When perovskite-type KTaO3 (film, (111) orientation, +2% biaxial strain, space group No. 8 (Cm), pseudocubic axes a ≤ b ≤ c, monodomain, T = 0 K, strain clamped) is calculated with DFT-LDA (remark: the same calculation in r2SCAN+rVV10 missed its lab check; functionals disagree on how polar it is; the cell is polar, so this may be a frozen ferroelectric's response; r2SCAN+rVV10 missed a lab check of how strain shifts anatase's soft mode; the soft mode is very sensitive to the pseudopotentials), the polarization induced by 1 MV/cm (normal to the film, in the softer sense) is 16.59 μC/cm² and the energy density stored at 1 MV/cm (normal to the film, in the softer sense) is 6.24 J/cm³.

We ran DFT-LDA on a perovskite cell of 8 SrTiO3 units with 4 of its strontium atoms replaced by barium (one quasi-random cell, (111) film at 0% biaxial strain, space group Cc, pseudocubic axes a ≤ b ≤ c, single domain at 0 K and fixed strain) (remark: the same calculation in r2SCAN+rVV10 missed its lab check; for one orientation of the dopants; seems to include a switch that may be irreversible; the cell is polar, so this may be a frozen ferroelectric's response; r2SCAN+rVV10 missed a lab check of how strain shifts anatase's soft mode; omits the quantum motion that keeps real SrTiO3 non-polar) and found that its polarization induced by 1 MV/cm (normal to the film, in the softer sense) is 35.26 μC/cm² and its energy density stored at 1 MV/cm (normal to the film, in the softer sense) is 4.85 J/cm³.

We ran r2SCAN+rVV10 with PBEsol's Born charges and ε∞ on (Na, F) co-substituted perovskite SrHfO3 (1 Na on Sr sites and 1 F on O sites per 8 formula units) (most stable configuration found, fully relaxed, Pm symmetry, pseudocubic a ≤ b ≤ c, clamped single-domain values at 0 K) (remark: not checked against measurements; its force constants are noisier than usual) and found that its polarization induced by 1 MV/cm (along a, in the softer sense) is 2.37 μC/cm² and its energy density stored at 1 MV/cm (along a, in the softer sense) is 1.18 J/cm³.

When a perovskite superlattice with SrTiO3 and SrZrO3 layered parallel to the (001) plane (1/3 layers, relaxed at zero stress, Pc, referred to pseudocubic axes, a ≤ b, uniform domain at 0 K, clamped) is calculated with GGA-PBEsol (remark: not checked against measurements; the cell is polar, so this may be a frozen ferroelectric's response; its force constants are noisier than usual; omits the quantum motion that keeps real SrTiO3 non-polar), the polarization induced by 1 MV/cm (normal to the layers, in the softer sense) is 4.43 μC/cm² and the energy density stored at 1 MV/cm (normal to the layers, in the softer sense) is 2.21 J/cm³.